Calculated properties

We ran r2SCAN on Y4Zn2S in C2/m and found that its volume is 24.8 Å³/atom. We ran r2SCAN+U on Sr3Co2O5Cl2 in Imm2 and found that its nearest neighbours (Co–O) is 1.88 Å, its nearest neighbours (Sr–O) is 2.53 Å and its nearest neighbours (Sr–Cl) is 3.01 Å.